Computed values

| compound | space group | method | Drude plasma frequency [eV] | RMS Fermi velocity [×10⁵ m/s] | electrical resistivity times electron MFP [×10⁻¹⁶ Ω m²] | minimum plasma frequency [eV] | maximum Drude plasma frequency [eV] | resistivity × MFP along the best axis [×10⁻¹⁶ Ω m²] |
|---|---|---|---|---|---|---|---|---|
| Mn2ZnC | P63/mmc | DFT-r2SCAN | 3.36 | 3.72 | 17.5 | 2.40 | 3.75 | 14.7 |
| Sc<sub>4</sub>AgAuGa<sub>2</sub> | R-3m, no. 166 | DFT-r2SCAN | 3.60 | 4.30 | 16.9 | 3.59 | 3.60 | 16.9 |